Computed values

With r2SCAN+U+rVV10, we obtain for NiTa2F12 (P-1) a me* at 10° from a of 11 mₑ and an electron effective mass along a direction 19° from the reciprocal axis c* of 41 mₑ.

Calculations on La2HgO4 (C2/m) with r²SCAN yield a me* at 16° from a of 0.87 mₑ, an electron effective mass along b of 1.4 mₑ and an electron effective mass along a direction 16° from the reciprocal axis c* of 3.5 mₑ.

With r2SCAN+rVV10, we obtain for Cs2AgU2S6 (C2/m) an electron effective mass along b of 3.2 mₑ and an effective mass of electrons along the crystallographic a axis of 4.6 mₑ.

Calculations on brannerite-type zinc metavanadate (C2/m) with r²SCAN yield an electron effective mass along b of 2.0 mₑ, a me* at 9° from a of 5.2 mₑ and an electron effective mass along a direction 9° from the reciprocal axis c* of 13 mₑ.

Calculations on HfI4 (C2/c) with r2SCAN+rVV10 yield a [10−1]-direction electron mass of 1.3 mₑ, an effective mass mn* for electrons 7° away from [101] of 2.2 mₑ and an electron effective mass along b of 3.5 mₑ.

Calculations on C2H4CdN8O2 (P-1) with r2SCAN+rVV10 yield an effective electron mass along a direction 3° from [010] of 2.7 mₑ and an effective mass mn* for electrons 16° away from [1−11] of 20 mₑ.

Calculations on Sr2HgO2I2 (C2/m) with r2SCAN+rVV10 yield a me* at 4° from a of 0.40 mₑ, an electron effective mass along a direction 4° from the reciprocal axis c* of 0.43 mₑ and an electron effective mass along b of 0.55 mₑ.

Calculations on C14H4Cl2N2O6 (P21/c) with r2SCAN+rVV10 yield an electron effective mass along b of 7.8 mₑ, an electron effective mass along a direction 7° from [001] of 8.8 mₑ and an effective mass of electrons at an angle of 7° to the normal of the (100) plane of 28 mₑ.

Calculations on Zn2Ga2O5 (R3m) with r²SCAN yield an electron effective mass in the ab plane of 0.24 mₑ and a c-axis electron effective mass of 0.25 mₑ.

With r2SCAN+rVV10, we obtain for Tl2CaGeCl6 (R-3) an electron effective mass in the ab plane of 1.7 mₑ and a c-axis electron effective mass of 0.65 mₑ.

With r²SCAN, we obtain for ScSnF5 (Immm) an effective mass of electrons along the crystallographic a axis of 0.63 mₑ, an electron effective mass along b of 0.73 mₑ and a c-axis electron effective mass of 3.8 mₑ.

With r²SCAN, we obtain for BaLa2TiN4 (Cmcm) an effective mass of electrons along the crystallographic a axis of 0.42 mₑ, an electron effective mass along b of 0.59 mₑ and a c-axis electron effective mass of 0.72 mₑ.

With r2SCAN+U+rVV10, we obtain for LiMn3Al2O6(OH)6 (C2/m) an electron effective mass along b of 1.7 mₑ and an effective mass of electrons along the crystallographic a axis of 2.7 mₑ.

Calculations on InSnF7 (P21/c) with r²SCAN yield an electron effective mass along a direction 5° from the reciprocal axis c* of 0.42 mₑ, a me* at 5° from a of 0.43 mₑ and an electron effective mass along b of 0.45 mₑ.

With r2SCAN+rVV10, we obtain for In2TaBr6 (P-1) an electron effective mass along b of 1.0 mₑ, an electron effective mass along a direction 13° from the reciprocal axis c* of 7.0 mₑ and a me* at 13° from a of 17 mₑ.

With r2SCAN+U, we obtain for SrLaFeO4 (I4mm) an electron effective mass in the ab plane of 14 mₑ and a c-axis electron effective mass of 4.7 mₑ.